| Formula | Symmetry | Case | Method | Remark | Principal ²⁹Si hyperfine value (smallest in size) [MHz] | Principal ²⁹Si hyperfine value (middle in size) [MHz] | Principal ²⁹Si hyperfine value (largest in size) [MHz] |
|---|---|---|---|---|---|---|---|
| silicon (Si) | - | interstitial F neighboring interstitial C, charge 0, spin 1/2, about Cs symmetry, nucleus: Si with 1 C at 1.85 Å and 3 Si at 2.34 to 2.46 Å, 1.85 Å from the atom with the most spin | DFT-HSE06 | sensitive to the k-mesh; the isotropic part lacks core polarization | 31.5 | 33.2 | 33.2 |
| 3C-silicon carbide | - | B on the C site, 3C polytype, charge +1, spin 1, about C3v symmetry, nucleus: Si with 4 C at 1.88 to 1.89 Å, 3.64 Å from the atom with the most spin, mean of 3 alike | DFT-HSE06 | the ground state is unsure; the isotropic part lacks core polarization | 3.63 | 4.02 | 4.07 |
| alpha-quartz silica | P3$_2$21, #154 | interstitial Cu neighboring N on the O site, charge +2, spin 1, about C1 symmetry, nucleus: Si with 3 O at 1.57 to 1.64 Å and 1 N at 1.77 Å, 1.77 Å from the atom with the most spin, mean of 2 alike | DFT-HSE06 | the isotropic part lacks core polarization | 15.1 | 16.2 | 16.8 |
| beta-silicon nitride | - | Sn on the Si site, charge -1, spin 1/2, about Cs symmetry, nucleus: Si with 4 N at 1.69 to 1.77 Å, 3.0 Å from the atom with the most spin, mean of 2 alike | DFT-HSE06 | this charge is never the stable one; the isotropic part lacks core polarization | -1.02 | -1.43 | -4.10 |